First-principles data

Q: What does r2SCAN give for CsAgCuTaTe4 (Ama2)?
A: The energy of formation is -0.58 eV per atom.